Simulation summary

According to r2SCAN+U, the calcium magnesium cobalt fluoride CaMgCo₂F₈ (Cmmm) has an enthalpy of formation of -3.17 eV per atom.

At the DFT-HSE06 level, BaAuScSe3 (P21/m) shows a calculated band-gap energy of 0.90 eV.